{"formula": "monoclinic Li₃BiW₄O₁₆", "sg": "#13", "xc": "r2SCAN+U", "magnetization M [Bohr magnetons per atom]": 0.00}